DFT results

We ran rev-vdW-DF2 on Au4H4SeS3 (Cm, #8) (remark: doubtful: it includes the strain energy of another functional's geometry) and found that its mixing enthalpy with respect to Aem2 AuHS and Aem2 AuHSe is 4.409 meV/atom.